Computed values

Within diffusion Monte Carlo on cohesion (with LDA's fixed nodes, against r2SCAN), ClF$_{3}$ (Pnma) is found to have a cohesive energy correction ΔE$_{coh}$ from diffusion quantum Monte Carlo of -0.21 eV atom⁻¹.
Within diffusion Monte Carlo on cohesion (with LDA's fixed nodes, against r2SCAN), NaSb$_{2}$Si$_{2}$O$_{6}$N (R32) is found to have a cohesive energy correction ΔE$_{coh}$ from diffusion quantum Monte Carlo of 0.01 eV atom⁻¹.
Within diffusion Monte Carlo on cohesion (with LDA's fixed nodes, against r2SCAN+rVV10), AlP$_{3}$O$_{6}$N$_{2}$ (C2) is found to have a cohesive energy correction ΔE$_{coh}$ from diffusion quantum Monte Carlo of -0.08 eV atom⁻¹.
Na2BaMgI6 (P21) was studied in diffusion Monte Carlo on cohesion (with LDA's fixed nodes, against r2SCAN), where its cohesive energy correction ΔE$_{coh}$ from diffusion quantum Monte Carlo equals 0.06 eV atom⁻¹.
cristobalite-type BAsO$_{4}$ was studied in diffusion Monte Carlo on cohesion (with LDA's fixed nodes, against r2SCAN), where its cohesive energy correction ΔE$_{coh}$ from diffusion quantum Monte Carlo equals 0.05 eV atom⁻¹.
cubic Li$_{3}$Sb was studied in diffusion Monte Carlo on cohesion (with LDA's fixed nodes, against r2SCAN), where its cohesive energy correction ΔE$_{coh}$ from diffusion quantum Monte Carlo equals 0.02 eV atom⁻¹.
SbB$_{2}$O$_{3}$F$_{3}$ (Cm) was studied in diffusion Monte Carlo on cohesion (with LDA's fixed nodes, against r2SCAN+rVV10), where its cohesive energy correction ΔE$_{coh}$ from diffusion quantum Monte Carlo equals -0.13 eV atom⁻¹.
Within diffusion Monte Carlo on cohesion (with LDA's fixed nodes, against r2SCAN+rVV10), β-SiC is found to have a cohesive energy correction ΔE$_{coh}$ from diffusion quantum Monte Carlo of -0.12 eV atom⁻¹.
Within diffusion Monte Carlo on cohesion (with LDA's fixed nodes, against r2SCAN), Be3N2 (Ia-3) is found to have a cohesive energy correction ΔE$_{coh}$ from diffusion quantum Monte Carlo of -0.24 eV atom⁻¹.
SbO$_{5}$P (C2/c) was studied in diffusion Monte Carlo on cohesion (with LDA's fixed nodes, against r2SCAN+rVV10), where its cohesive energy correction ΔE$_{coh}$ from diffusion quantum Monte Carlo equals -0.07 eV atom⁻¹.
tetragonal BaC$_{2}$ was studied in diffusion Monte Carlo on cohesion (with LDA's fixed nodes, against r2SCAN), where its cohesive energy correction ΔE$_{coh}$ from diffusion quantum Monte Carlo equals -0.03 eV atom⁻¹.
AlSbO4 (P-421m) was studied in diffusion Monte Carlo on cohesion (with LDA's fixed nodes, against r2SCAN), where its cohesive energy correction ΔE$_{coh}$ from diffusion quantum Monte Carlo equals 0.12 eV atom⁻¹.
Within diffusion Monte Carlo on cohesion (with LDA's fixed nodes, against r2SCAN), CaBe2P2 (P-3m1) is found to have a cohesive energy correction ΔE$_{coh}$ from diffusion quantum Monte Carlo of -0.28 eV atom⁻¹.
antifluorite Ca$_{2}$Si was studied in diffusion Monte Carlo on cohesion (with LDA's fixed nodes, against r2SCAN), where its cohesive energy correction ΔE$_{coh}$ from diffusion quantum Monte Carlo equals -0.21 eV atom⁻¹.
Within diffusion Monte Carlo on cohesion (with LDA's fixed nodes, against r2SCAN), ZrMg$_{2}$B$_{4}$O$_{10}$ (Pc) is found to have a cohesive energy correction ΔE$_{coh}$ from diffusion quantum Monte Carlo of -0.11 eV atom⁻¹.
Be$_{13}$Si$_{2}$P$_{6}$ (I$\bar{4}$3m) was studied in diffusion Monte Carlo on cohesion (with LDA's fixed nodes, against r2SCAN), where its cohesive energy correction ΔE$_{coh}$ from diffusion quantum Monte Carlo equals -0.35 eV atom⁻¹.